Simulation summary

- Mg-doped Al25Ga6In5N36: HSE06 momentum matrix elements and transition energies radiative electron capture coefficient 0.678 10⁻¹³ cm³/s